Simulation summary

Q: What does rev-vdW-DF2 give for CdSnSe₂ (cadmium tin selenide) in P4/nmm?
A: The calculated bandgap is 0.00 eV.

When unstrained AuMn (phase not stated) is measured, the band gap is 0 eV (metallic, no gap).
Q: What does DFT-LDA give for the Au-Mn compound AuMn in Pm3̄m (at the lattice parameters of VMn)?
A: The calculated bandgap is 0.00 eV.

Task: estimate the HSEsol result for Ge₃Hf₃N₈ in P6̄ (under 10 GPa).
Answer: calculated bandgap 2.07 eV

Q: What does GGA-PBEsol give for the Ca-Pt-Cd-Pb compound Ca₃Pt₃CdPb in R3̄m?
A: The calculated bandgap is 0.00 eV.